Simulation summary

HSE06 run on 4H-SiC, magnesium–scandium complex (Mg_Si–Sc_Si), 4H polytype, charge +1, spin 2, on the hexagonal site of Si and the quasi-cubic site of Si, about Cs symmetry, nucleus: C with 3 Si at 1.85 to 1.87 Å and 1 Mg at 2.12 Å, 5.84 Å from the atom with the most spin, mean of 2 alike (remark: the ground state is unsure) finished: smallest-magnitude principal component of the carbon-13 HFC tensor = -0.99 MHz, ¹³C hyperfine principal value A_2 (intermediate in magnitude) = -1.66 MHz, ¹³C hyperfine tensor eigenvalue with the largest absolute value = 33.0 MHz, core spin-polarisation contribution to the ¹³C Fermi contact term = -13.8 MHz